Simulation summary

[HISS + transition-state theory with a kT/h prefactor] O3≡Si• dangling bond near the SiO2/Si0.5Ge0.5(001) interface, with the Si0.5Ge0.5 pseudomorphically strained to Si, 3.6 Å into the amorphous SiO2 from interface 2, total charge 0, reaction: Si• + NH3 → Si-NH2 + H (remark: one path at one site in one model; the bonds that change differ from those named; an end point may not be fully relaxed; more than one step, with one saddle converged; the products have a lower arrangement; not checked against measurements): log10 of the zero-point-corrected reverse rate per second (at 125 °C) = 7.9, log10 of the zero-point-corrected reverse rate per second (at 400 °C) = 10.2
[HSE06 + transition-state theory with a kT/h prefactor] threefold-coordinated Ge atom bonded to three Si atoms near the interface of strain-relaxed Si0.75Ge0.25(001) with SiO2, 0.5 Å into the Si0.75Ge0.25 from interface 2, total charge 0, reaction: Ge• + HF → Ge-F + H (remark: one path at one site in one model; the released atom ends up bonded, not free; the products have a lower arrangement; not checked against measurements): log10 of the zero-point-corrected reverse rate per second (at 125 °C) = -2.6, log10 of the zero-point-corrected reverse rate per second (at 400 °C) = 4.0
[RPBE + transition-state theory with a kT/h prefactor] a Si dangling bond (backed by two O and one Ge) near the interface of SiO2 on Ge(001), 1.1 Å into the amorphous SiO2 from interface 2, total charge 0, reaction: Si• + H2 → Si-H + H (remark: one path at one site in one model; the bonds that change differ from those named; the released atom ends up bonded, not free; an end point may not be fully relaxed; the same calculation in HSE06 missed its lab check): log10 of the zero-point-corrected reverse rate per second (at 125 °C) = -2.2, log10 of the zero-point-corrected reverse rate per second (at 400 °C) = 4.2
[RPBE + transition-state theory with a kT/h prefactor] GeO2/Ge(001) interface with a nearby oxygen vacancy, 1.9 Å into the amorphous GeO2 from interface 1, total charge 0, reaction: Ge-Ge + HF → Ge-F + H-Ge (remark: one path at one site in one model; an end point may not be fully relaxed; the products have a lower arrangement; not checked against measurements): log10 of the zero-point-corrected reverse rate per second (at 125 °C) = 2.4, log10 of the zero-point-corrected reverse rate per second (at 400 °C) = 6.9
[r2SCAN + transition-state theory with a kT/h prefactor] a regular O atom near the interface of Al2O3 on cation-terminated In0.5Ga0.5As(001), 0.8 Å into the amorphous Al2O3 from interface 2, the lower cation-terminated (001) face of In0.5Ga0.5As against Al2O3, total charge +1, reaction: H in a bond of the channel → H on the interface's O (remark: one path at one site in one model; the bonds that change differ from those named; the products have a lower arrangement; not checked against measurements): log10 of the zero-point-corrected reverse rate per second (at 125 °C) = 4.3, log10 of the zero-point-corrected reverse rate per second (at 400 °C) = 8.1
[HSE06 + transition-state theory with a kT/h prefactor] an As dangling bond (backed by two Ga and one Al) near the interface of Al2O3 on As-terminated GaAs(001), 1.0 Å into the GaAs from interface 2, the lower As-terminated (001) face of GaAs against Al2O3, total charge +1, reaction: among the atoms of As-H, a step that breaks As-H and forms As-H and As-As (remark: one path at one site in one model; a more direct path may be much lower; the atom ends bonded to another, not bare; not checked against measurements): log10 of the zero-point-corrected reverse rate per second (at 125 °C) = -4.1, log10 of the zero-point-corrected reverse rate per second (at 400 °C) = 3.1
[r2SCAN + transition-state theory with a kT/h prefactor] oxygen vacancy close to the interface between amorphous SiO2 and (-201) β-Ga2O3, 5.1 Å into the amorphous SiO2 from interface 1, total charge 0, reaction: Si-Si + a free H atom → Si• + H-Si, or a bridge of H (remark: one path at one site in one model; not checked against measurements): log10 of the zero-point-corrected reverse rate per second (at 125 °C) = -1.0, log10 of the zero-point-corrected reverse rate per second (at 400 °C) = 4.9
[r2SCAN + transition-state theory with a kT/h prefactor] near-interface oxygen vacancy at Al2O3/4H-SiC(0001), 5.4 Å into the amorphous Al2O3 from interface 1, the Si face, (0001), of 4H-SiC against Al2O3, total charge +1, reaction: H in the O vacancy → the vacancy + H on a nearby anion (remark: one path at one site in one model; the products have a lower arrangement; not checked against measurements): log10 of the zero-point-corrected reverse rate per second (at 125 °C) = -0.5, log10 of the zero-point-corrected reverse rate per second (at 400 °C) = 5.2